r2SCAN predicts that AgAu$_{5}$Al$_{4}$ (Immm) has an Ag 4d projected DOS at the Fermi level (states/eV per Ag atom) of 0.042, an Au 5d projected DOS at the Fermi level (states/eV per Au atom) of 0.070 and an Al 3p projected DOS at the Fermi level (states/eV per Al atom) of 0.38.
r2SCAN predicts that Li$_{3}$TiV$_{3}$O$_{8}$ (C2/m) has a mean-field ordering temperature of 351 K and a Weiss temperature of -128 K.
r2SCAN predicts that LaPt$_{3}$B (P4mm) (remark: metallic, and in good metals electrons carry most of the heat) has an electronic contribution to the thermal conductivity at 300 K (Wiedemann–Franz law) of 85 W/m·K, a bulk-to-shear modulus ratio of 2.78, a speed of longitudinal sound waves of 4.23 km s⁻¹, a shear wave velocity of 2.09 km s⁻¹, an average acoustic velocity of 2.34 km s⁻¹, a θ$_{Debye}$ of 272 K and a glass limit of κ$_{lat}$ of 0.71 W/m·K.
r2SCAN gives Sc$_{3}$Ag$_{2}$C (Cmmm) a formation energy of -0.36 eV atom⁻¹.
r2SCAN gives La$_{3}$Pt$_{7}$Si$_{4}$ (C2/m) a small-sphere absorption in water over the 400–700 nm range of 13 μm²/μm³ and a small-sphere absorption in water over the 700–1350 nm range of 5.9 μm²/μm³.
r2SCAN+rVV10 gives Y2InTe4 (Fd-3m) a reflectance at 450 nm of 40 %, a reflectance at 550 nm of 32 %, a reflectance at 633 nm of 27 % and a reflectance at 650 nm of 26 %.
r2SCAN predicts that Nb$_{3}$AlN (Cmcm) has a Nb 4d orbital occupancy per atom of 4.0, an occupied Nb 4d band center relative to the Fermi level of -2.65 eV, an Al 3p orbital occupancy per atom of 2.2, an occupied Al 3p band center relative to the Fermi level of -2.80 eV, a N 2p orbital occupancy per atom of 4.0 and an occupied N 2p band center relative to the Fermi level of -6.04 eV.
r2SCAN+U predicts that WSi$_{2}$O$_{6}$ (C2/c) has a m$_{h}$* (21° from a) of 2.9 m_e, a m$_{h}$* (∥ b) of 6.1 m_e and a hole effective mass at 21 degrees from the direction perpendicular to the ab plane of 6.3 m_e.
r2SCAN gives Ba$_{4}$SrInAl$_{5}$ (P$\bar{6}$m2) an ε′(633 nm) of -0.40 and an imaginary part of the dielectric constant at a wavelength of 633 nm of 17.
HSE06 gives SrCa$_{7}$Mn$_{6}$Ti$_{2}$O$_{24}$ (Amm2) a max. abs. magnetic moment per Mn atom (within atomic spheres) of 2.56 μ_B.
r2SCAN gives Ca2GaVO6 (P21/c) a formation energy of -2.80 eV atom⁻¹.
r2SCAN predicts that Ti$_{2}$Co$_{2}$In (Cmmm) has a Ti 3d projected DOS at the Fermi level (states/eV per Ti atom) of 0.66, a Co 3d projected DOS at the Fermi level (states/eV per Co atom) of 0.41, an In 5s projected DOS at the Fermi level (states/eV per In atom) of 0.027 and an In 5p projected DOS at the Fermi level (states/eV per In atom) of 0.33.
r2SCAN gives La$_{2}$Au$_{3}$Si (Fmmm) a small-sphere absorption in water over the 400–700 nm range of 26 μm²/μm³ and a small-sphere absorption in water over the 700–1350 nm range of 6.1 μm²/μm³.
r2SCAN predicts that Pd$_{9}$AgBi$_{2}$ (P4/mmm) has a 11 component of the elastic stiffness tensor in Voigt notation of 177 GPa, a 12 component of the elastic stiffness tensor in Voigt notation of 136 GPa, a 13 component of the elastic stiffness tensor in Voigt notation of 131 GPa, a 33 component of the elastic stiffness tensor in Voigt notation of 176 GPa, a 44 component of the elastic stiffness tensor in Voigt notation of 59.4 GPa and a 66 component of the elastic stiffness tensor in Voigt notation of 54.5 GPa.
r2SCAN predicts that TiZn6Al (Cmmm) has a Ti 3d orbital occupancy per atom of 3.5, an occupied Ti 3d band center relative to the Fermi level of -1.50 eV, a Zn 3d orbital occupancy per atom of 10, an occupied Zn 3d band center relative to the Fermi level of -7.83 eV, an Al 3p orbital occupancy per atom of 3.3 and an occupied Al 3p band center relative to the Fermi level of -4.32 eV.
r2SCAN gives Ba2AuGeSi2 (Fmmm) an interband ε$_{2}$ at 0.5 eV of 8.8, an interband ε$_{2}$ at 0.75 eV of 20, an interband ε$_{2}$ at 1 eV of 23, an interband ε$_{2}$ at 1.25 eV of 17, an interband ε$_{2}$ at 1.5 eV of 14 and an interband ε$_{2}$ at 2 eV of 15.
r2SCAN+rVV10 shifted to the HSE06 gap gives C$_{10}$H$_{12}$CuN$_{8}$S$_{2}$ (P2$_{1}$/c) an energy at which direct absorption first reaches 1 per micrometre of 3.24 eV, a theoretical onset–gap separation (E$_{onset}$ − E$_{gap}$) of 0.03 eV, an energy at which direct absorption first reaches 10 per micrometre of 3.49 eV, an optical absorption coefficient for vertical transitions at a wavelength of 589 nm of 0.00 per μm and a theoretical maximum power conversion efficiency of a 0.5 μm thick solar cell from direct absorption of 2.1 %.
r2SCAN predicts that TaNb$_{6}$Ru$_{5}$ (Cmmm) has an average volume per atom of 16.1 Å³ per atom.
r2SCAN predicts that TiTa (P4/nmm) has a Ti 3d projected DOS at the Fermi level (states/eV per Ti atom) of 1.16 and a Ta 5d projected DOS at the Fermi level (states/eV per Ta atom) of 0.90.
r2SCAN+rVV10 gives Fr$_{2}$Rb$_{2}$OAt$_{2}$ (I4/mmm) a Rb 4p orbital occupancy per atom of 6.0, an occupied Rb 4p band center relative to the valence band maximum of -11.47 eV, an O 2p orbital occupancy per atom of 5.4, an occupied O 2p band center relative to the valence band maximum of -0.32 eV, an At 6p orbital occupancy per atom of 5.7 and an occupied At 6p band center relative to the valence band maximum of -2.98 eV.
r2SCAN+rVV10 predicts that InS (P$\bar{6}$m2) has a d$_{NN}$(In–S) of 2.52 Å.
r2SCAN gives Zr5SbP2 (I4/mcm) an average Bader charge of Zr of 1.11 e, an average Bader charge of Sb of -1.87 e and an average Bader charge of P of -1.85 e.
r2SCAN+rVV10 gives C$_{8}$H$_{8}$HoNO$_{9}$ (P$\bar{1}$) a N 2p orbital occupancy per atom of 3.7, an occupied N 2p band center relative to the valence band maximum of -6.45 eV, a H 1s orbital occupancy per atom of 0.5, an occupied H 1s band center relative to the valence band maximum of -6.55 eV, a Ho 5d orbital occupancy per atom of 1.2 and an occupied Ho 5d band center relative to the valence band maximum of -4.54 eV.
r2SCAN gives CsRe(H$_{3}$PO$_{4}$)(HPO$_{4}$)$_{2}$ (P$\bar{1}$) a Cs 5p orbital occupancy per atom of 6.0, an occupied Cs 5p band center relative to the valence band maximum of -7.64 eV, a Re 5d orbital occupancy per atom of 4.9, an occupied Re 5d band center relative to the valence band maximum of -3.63 eV, a H 1s orbital occupancy per atom of 0.4 and an occupied H 1s band center relative to the valence band maximum of -9.59 eV.